Simulation summary

amorphous Zn18Ge5Te77 oxide / r2SCAN+rVV10 (remark: a learned potential made the glass) / isochoric specific heat capacity from harmonic phonons at 100 K: 0.194 J/(g K) / isochoric specific heat capacity from harmonic phonons at 150 K: 0.266 J/(g K) / isochoric specific heat capacity from harmonic phonons at 200 K: 0.319 J/(g K) / isochoric specific heat capacity from harmonic phonons at 250 K: 0.358 J/(g K) / isochoric specific heat capacity from harmonic phonons at room temperature: 0.387 J/(g K) / isochoric specific heat capacity from harmonic phonons at 400 K: 0.424 J/(g K)
Si₀.₆₉₆C₀.₂₁₇N₀.₀₈₇:H glass (8 at.% H, ρ = 2.580 g/cm³) / r2SCAN+rVV10 (remark: a learned potential made the glass) / isochoric specific heat capacity from harmonic phonons at 500 K: 0.951 J/(g K) / isochoric specific heat capacity from harmonic phonons at 600 K: 1.00 J/(g K)